Co (space group P6/mmm, No. 191), (112̄0)-oriented surface, slab thickness = 9.7 Å / PBEsol / calculated E_gap 0.00 eV; vs lab value: bulk Co (P63/mmc): band gap = 0 eV (a metal, no gap)
WRu₃Al₂, (110) slab, approximately 8 Å thick, {110} in cubic notation, with gallium replacing the outermost aluminum / HSE06 / calculated E_gap 0.00 eV
Ir3Co4Pt (space group P4mm), (110) surface, 7.5 Å film / HSE06 / calculated E_gap 0.00 eV
CoCu2Al4, (100) film, about 12 Å thick (on the ordered crystal's own axes) / HSE06 / calculated E_gap 0.00 eV
BaIr8P4 (space group I4/m), (110) surface, 7.3 Å film / HSE06 / calculated E_gap 0.00 eV
Sn₃SiO₈ (space group P3, No. 143) / r²SCAN-L / calculated E_gap 2.50 eV
Rb₄PtAs₂ (space group R3̄m, No. 166), (112̄0)-oriented surface, slab thickness = 14.5 Å / HSE06 / calculated E_gap 0.00 eV
CdS (space group P42/mnm) / N12-SX / calculated E_gap 2.36 eV; vs lab value: CdS (wurtzite, P63mc): band gap = 2.45 eV